First-principles data

LiMgF3 [Pna21] by HSE06, on the structure from r²SCAN, of the electrons alone, at long wavelengths → refractive index from the HSE06 hybrid functional 1.394, optical birefringence from the HSE06 hybrid functional 0.000
tetragonal SnCdSiS₄ [I-4, No. 82] by HSE06, on the structure from r²SCAN+rVV10, of the electrons alone, at long wavelengths → refractive index from the HSE06 hybrid functional 2.764, optical birefringence from the HSE06 hybrid functional 0.064
cubic AlF₃ [Fd-3m, No. 227] by HSE06, on the structure from r²SCAN+rVV10, of the electrons alone, at long wavelengths → refractive index from the HSE06 hybrid functional 1.295, optical birefringence from the HSE06 hybrid functional 0.000 [observed: AlF3 (R-3c): refractive index = 1.376]
Cs3Cd2I2Br5 [I4/mmm] by HSE06, on the structure from r²SCAN+rVV10, of the electrons alone, at long wavelengths → refractive index from the HSE06 hybrid functional 1.866, optical birefringence from the HSE06 hybrid functional 0.014
triclinic GaBi₈B₂₃S₄₈ [P1, No. 1] by HSE06, on the structure from r²SCAN+rVV10, of the electrons alone, at long wavelengths → refractive index from the HSE06 hybrid functional 2.274, optical birefringence from the HSE06 hybrid functional 0.451
NaBeH3 [Cmcm] by HSE06, on the structure from r²SCAN, of the electrons alone, at long wavelengths → refractive index from the HSE06 hybrid functional 1.485, optical birefringence from the HSE06 hybrid functional 0.070
NaLi3(BF4)4 [P2/m] by HSE06, on the structure from r²SCAN, of the electrons alone, at long wavelengths → refractive index from the HSE06 hybrid functional 1.330, optical birefringence from the HSE06 hybrid functional 0.002